{"formula": "LiFeO3(100) slab", "sg": "Pnna, no. 52", "case": "9.5-Å-thick slab", "xc": "r²SCAN+rVV10", "remark": "not the ground state", "electron affinity χ [eV]": 6.85}
{"formula": "LaTaN2O", "sg": "Pmc21, no. 26", "xc": "r2SCAN meta-GGA", "conduction-band effective mass [m_e]": 0.56}
{"formula": "Au14CuIn", "sg": "Amm2, no. 38", "xc": "r2SCAN meta-GGA", "D(E) averaged from about 0.4 eV below to about 0.4 eV above E_F [states/eV per atom]": 0.282}
{"formula": "La6IrTe2", "sg": "P31m, no. 157", "xc": "r²SCAN+SOC", "D(E) averaged from about 0.4 eV below to about 0.4 eV above E_F [states/eV per atom]": 0.990}
{"formula": "CaPtAl2(11-20) slab", "sg": "R3m, no. 160", "case": "10.8-Å-thick slab", "xc": "PET-MAD-S 1.6 (machine-learned potential)", "surface energy per unit area [J/m2]": 1.19}
{"formula": "Mg2ZnO3", "case": "(001) film, about 13 Å thick ({100} on the underlying cubic axes), with Hg for the outermost Zn", "xc": "r2SCAN meta-GGA", "work function [eV]": 3.32}
{"formula": "AuSb2F12", "sg": "P-1, no. 2", "xc": "DFT-LDA", "calculated band gap [eV]": 0.00}
{"formula": "CsK2Cl3", "sg": "Immm, no. 71", "xc": "PET-MAD-S 1.6 (machine-learned potential)", "bulk modulus B [GPa]": 16}
{"formula": "Zr3Ni4Si3Ge", "sg": "Imm2, no. 44", "xc": "MACE-MPA-0 (machine-learned potential)", "formation energy from the elements [eV per atom]": -0.84}
{"formula": "MgSc2N(10-10) slab", "sg": "P63/mmc, no. 194", "case": "13.9-Å-thick slab", "xc": "BLYP", "remark": "doubtful: it includes the strain energy of another functional's geometry", "surface energy per unit area [J/m2]": 1.03}
{"formula": "ZrS3", "sg": "P21/m, no. 11", "case": "Ag-on-Zr substitution, Ag doping level: 25%", "xc": "TASK", "remark": "doubtful: the moment doesn't fit the electron count, so bands are partly filled on this k-mesh", "total spin magnetic moment of the cell [μB]": 0.550, "maximum site-projected spin moment [μB]": 0.111}
{"formula": "Ir2MnTe6", "sg": "C2/m, no. 12", "xc": "PET-OMat-S (machine-learned potential)", "bulk modulus B [GPa]": 87}
{"formula": "half-Heusler YbPtSb", "case": "neutral Pt-on-Yb antisite defect, cell size N_atoms = 24", "xc": "DFT (PBEsol)", "D(E) averaged from about 0.4 eV below to about 0.4 eV above E_F [states/eV per atom]": 4.996}
{"formula": "Mg2VRh5B2", "sg": "P4/mbm, no. 127", "xc": "HSE06 hybrid DFT", "D(E) averaged from about 0.4 eV below to about 0.4 eV above E_F [states/eV per atom]": 0.253, "DOS spin polarization near E_F [%]": 16.32, "maximum site-projected spin moment [μB]": 1.233}
{"formula": "Zr4AlN3", "sg": "P63/mmc, no. 194", "case": "C-on-N substitution (site 1 of 2), 1/18 substitution", "xc": "MACE-MPA-0 (machine-learned potential)", "substitution energy E_sub [eV]": 1.23}
{"formula": "ScZr4", "sg": "C2/m, no. 12", "xc": "r2SCAN meta-GGA", "D(E) averaged from about 0.4 eV below to about 0.4 eV above E_F [states/eV per atom]": 1.383}